{"formula": "CaYCuTe3", "sg": "P21/m", "case": "(010) surface, 8.4 Å film", "xc": "HSE06", "ionization potential [eV]": 5.33}
{"formula": "Cd3Mg2Te5(100) slab", "sg": "I-4m2", "case": "t_film = 4.6 Å", "xc": "PBEsol+D3(BJ)", "ionization potential [eV]": 5.58}